First-principles data

Formula & Space group & Method & Remark & Result \\
\hline
Zr2PdPtGe2 & Pmc21 & optB88-vdW & doubtful: it includes the strain energy of another functional's geometry & formation energy -0.9 eV/atom \\
Y2Pd5Si2 & P4/mmm & HSE06 & - & density of states within about 0.4 eV of the Fermi level 0.267 states/eV per atom \\